Ta3NbO10 (space group Cm), at 4 GPa by hybrid DFT (HSE06) (remark: doubtful) => average electron effective mass 0.45 mₑ
TiNbSe₂Te₂ (space group P3m1, No. 156) by r2SCAN+rVV10 => DOS within ~0.2 eV of EF 0.571 states/eV per atom
Cr-Fe compound Cr₃Fe (space group Cmcm, No. 63) by DFT-PBEsol => atomic volume 11 Å3/atom
Ca2LuWO6 (space group C2/m) by DFT-PBEsol => formation energy -2.9 eV atom⁻¹
Ga₄NP₂As (space group Cm, No. 8), -3% axial strain in the [001] direction by DFT (r2SCAN) => atomic volume 18 Å3/atom
hexagonal tricobalt nitride, -1.5% equibiaxial strain in (11-20), other strain components zero by hybrid DFT (HSE06) => DOS within ~0.2 eV of EF 0.094 states/eV per atom, spin polarization ratio near the Fermi energy 31.18 %, largest on-site spin moment 1.456 μB
Ca2Ir2Pb (space group Immm) by DFT-PBEsol => computed VBM–CBM gap 0.0 eV
thallium barium cadmium selenide (Tl₂BaCd₂Se₄) (space group C2/m, No. 12), using the Cs₂BaCd₂Se₄ cell parameters by B3LYP => computed VBM–CBM gap 2.7 eV